Simulation summary

otherwise bare InAs(110), reaction CH3* + H* → CH4(g) (recombinative desorption) at two bonded surface atoms (In-CH3 and As-H), slab model with a 1.57 nm² lateral cell by r2SCAN+rVV10 -> C-H distance at the transition state (a bond that the reaction forms) 1.62 Å, In-C distance at the transition state (a bond that the reaction breaks) 2.34 Å, As-H distance at the transition state (a bond that the reaction breaks) 1.80 Å, lower bound on the transition state's imaginary frequency 1197 cm-1